crystal & method & C-C distance in the transition state (breaking bond) [Å] & magnitude of the transition state's imaginary frequency (rigid slab) [cm-1] & net Bader charge on the adsorbate in the transition state [e] & zero-point correction to the forward barrier [eV] \\
\hline
surface reaction C2H5_ads → CH3_ads + CH2_ads over Rh(100) & rev-vdW-DF2 & 1.97 & 534 & -0.17 & -0.07 \\
the reaction CHCHCCHCC* → CCHCC* + C2H2* on Ir(100) & rev-vdW-DF2 & 2.07 & 437 & -1.03 & -0.07 \\